Simulation summary

ordered Mg0.6Zn0.4O (C2/m, no. 12), -1.6% biaxial strain in the (001) plane
functional: PBE+D4
computed direct band gap: 2.658 eV

ordered PbS0.5Se0.5, 2D slab, +2% biaxial strain in its plane
functional: LDA (VWN)
computed direct band gap: 1.345 eV

NiAgGa2 (Amm2, no. 38)
functional: MACE-MPA-0 (machine-learned potential)
remark: without LO-TO splitting
maximum zone-center phonon frequency (no LO-TO splitting): 269 cm^-1

BaAl2TiO6 (P4/mmm, no. 123)
functional: rigid-ion Morse (force field)
remark: without LO-TO splitting
maximum zone-center phonon frequency (no LO-TO splitting): 856 cm^-1

dicopper tin trisulfide (Cu2SnS3) (Cc, no. 9), -2% biaxial strain in the (001) plane
functional: r2SCANh
computed energy gap: 0.49 eV

fluorite-type cobalt disilicide
functional: PET-MAD-S 1.6 (machine-learned potential)
remark: without LO-TO splitting
maximum zone-center phonon frequency (no LO-TO splitting): 305 cm^-1

NbW3Se8 (Pmm2, no. 25), -1% biaxial strain in the (010) plane
functional: PBE+D3(BJ)
strain-induced change in total energy: 2.961 meV/atom
mean in-plane stress σ_∥ (positive = tensile): -2.320 GPa

H2FeO2, 2D slab, -0.5% biaxial strain in its plane
functional: DFT-PBEsol
electron work function: 1.56 eV

CrTaN2 (P4/mmm, no. 123), spins alternating (100) planes
functional: TPSS
remark: doubtful: it includes the strain energy of another functional's geometry
energy relative to the FM-initialized state: 101.8 meV per Cr atom

PbMn2SeTe2 (Imm2), on the lattice of PbMg2SeTe2
functional: DFT-r2SCAN
electron band mass: 1.21 m_e

Y2PN (P4/mmm, no. 123)
functional: optB88-vdW
VRH shear modulus G: 82.12 GPa
VRH Young's modulus: 197.0 GPa
elastic modulus C11: 213.9 GPa
elastic modulus C12: 68.59 GPa
elastic modulus C13: 44.09 GPa
elastic modulus C33: 241.7 GPa

K2MgCrF6 (I4/mmm)
functional: CHGNet 0.3.0 (machine-learned potential)
volume: 14.4 Å³/atom

AuIn5S8 (F-43m)
functional: DFT-PBEsol
formation enthalpy: -0.52 eV per atom

Ge3C (P3m1, no. 156), at 4 GPa
functional: MACE-MPA-0 (machine-learned potential)
volume: 16.4 Å³/atom

HfFeNO (R3m, no. 160)
functional: DFT-PBEsol
calculated density: 10.15 g cm⁻³
mean nearest-neighbour distance: 2.114 Å
a: 3.181 Å
unit-cell parameter c: 14.80 Å
mean bond length between the Fe site and its 3 nearest neighbours: 2.057 Å

Ge2BiSbTe5 (R3m), +4.5% shear strain between [11-20] and [0001]
functional: rev-vdW-DF2
mean nearest-neighbour distance: 2.965 Å
minimum distance from Te to its nearest neighbors: 2.835 Å
longest Te bond length in the first coordination shell: 3.285 Å

Sc2YN3 (P-3m1, no. 164), -0.5% biaxial strain in the (0001) plane
functional: DFT-PBEsol
strain along the (0001) plane normal: 0.240 %

HgZn3S2Se2 (P3m1, no. 156)
functional: DFT (LDA)
hole effective mass (harmonic mean over directions): 0.225 m_e
VRH shear modulus G: 27.11 GPa
VRH Young's modulus: 72.31 GPa
elastic modulus C11: 107.4 GPa
elastic modulus C12: 55.82 GPa

B2 iron rhodium
functional: DFT-PBEsol
computed energy gap: 0.00 eV

ordered PbGe0.5Sn0.5 (P3m1, no. 156), at 4 GPa
functional: revTPSS
remark: doubtful
DOS(E_F): 0.209 states/eV per atom
average electron speed at the Fermi level: 5.299 10⁵ m/s

Cr2MoN3 (P-62m, no. 189), P-62m order with 42% unlike pairs
functional: DFT-PBE
remark: doubtful
computed energy gap: 0.00 eV

BaAuAs (P63/mmc)
functional: DFT-PBEsol
formation enthalpy: -0.93 eV per atom

VNbC2 (Imma)
functional: DFT-PBE
N(E) within ~0.4 eV of E_F: 0.497 states/eV per atom
relative energy vs. R-3m ordering: 16.65 meV/atom

Mo4InS8 (F-43m, no. 216)
functional: DFT-PBEsol
largest single-site spin moment (m_max): 0.137 Bohr magnetons